Within r2SCAN, BaWF8 in Pna21 is found to have a density of 5.49 g/cm³, an energy above competing phases of -33 meV/atom and a cohesive energy of 5.02 eV/atom.